Simulation summary

Ge3Si4C3 (space group R3m, No. 160), uniaxial strain ε = +1.5% along [11-20] / GGA-PBEsol / DOS within ~0.2 eV of EF: 0.174 states/eV per atom / ΔE vs. the undeformed cell: 1.296 meV/atom / uniaxial stress (tension positive): 1.946 GPa
Pt2In (space group P6_3/mmc, No. 194), constrained to the Ni2In lattice / AM05 / calculated band-gap energy: 0.00 eV
Cr4AgHgSe8 (space group F-43m) / GGA-PBEsol (remark: without LO-TO splitting) / highest optical phonon frequency at Γ: 282 cm-1
CuPdN2 (space group I-42d, No. 122) / PET-OMat-S (machine-learned potential) / cell volume per atom: 12.0 Å3/atom
Ca2OsBiO6 (space group R-3) / TASK / maximum local spin moment: 2.316 Bohr magnetons
LuTeSe2O (space group P4/nmm, No. 129) / MACE-MPA-0 (machine-learned potential) / bulk modulus B0: 43 GPa
cubic SrVO3, +2.25% [110]/[001] shear strain / PBEsol+DMFT / largest persistent d-electron local moment in the paramagnet: 0.402 Bohr magnetons / max. instantaneous d moment: 1.576 Bohr magnetons / ratio of the quasiparticle effective mass to the band mass: 1.637
LaLuCu2O6 (space group R32, No. 155) / r2SCAN-L / cell volume per atom: 11.1 Å3/atom
MgCd3ZnS3Se2 (space group Cm, No. 8), Cm-type order, 42% pairs of dissimilar atoms / SevenNet-0 (machine-learned potential) / energy difference ΔE with respect to the Cm arrangement having 37% dissimilar-atom pairs: -13.58 meV/atom
Ba3CaO4 (space group Cmmm, No. 65) / rigid-ion Morse (force field) / Hill shear modulus: 33.84 GPa / Hill Young's modulus EH: 86.65 GPa / Poisson's ratio (Hill): 0.280 / longitudinal wave velocity of the polycrystalline aggregate: 4.415 km s⁻¹ / transverse sound velocity vt of the polycrystalline aggregate: 2.439 km s⁻¹ / Debye temperature from elastic constants: 304.1 K
C8H7ClO2Ru (space group P-1, No. 2) / rVV10 (remark: doubtful) / directionally averaged hole effective mass (harmonic mean): 7.269 m_0
C5H8Cl8Nb2O5 (space group P2_1/c, No. 14) / PET-OMat-S+D3(BJ) (machine-learned potential) / Hill shear modulus: 5.15 GPa / Hill Young's modulus EH: 12.87 GPa / Poisson's ratio (Hill): 0.249
GeNbF6 (space group Fm-3m, No. 225) / rSCAN (remark: doubtful: the average over energy may be far from the value at the Fermi level itself, and can even change the other way) / DOS within ~0.2 eV of EF: 1.812 states/eV per atom
N (space group P63/mmc) / r2SCAN+D3(BJ) / power reflection coefficient at 589 nm: 2.790 % / n at 589 nm: 1.401 / k (589 nm): 0.000 / n at 193 nm: 1.532 / k (193 nm): 0.000; vs experimental value: N2 (solid): refractive index 1.22 (at 488 nm, 60 K)
Pt2PdSe6 (space group P-31m, No. 162), P-31m-type order, 67% pairs of dissimilar atoms / r2SCAN+D3(BJ) / lattice parameter along the a axis: 6.487 Å / lattice parameter c: 5.022 Å / mass density: 8.806 g/cm^3 / mean nearest-neighbour (NN) spacing: 2.513 Å
Rh4AuMg3 (space group P4/mmm, No. 123) / r²SCAN / lattice parameter along the a axis: 4.404 Å / lattice parameter c: 6.176 Å / mass density: 9.449 g/cm^3 / mean nearest-neighbour (NN) spacing: 2.678 Å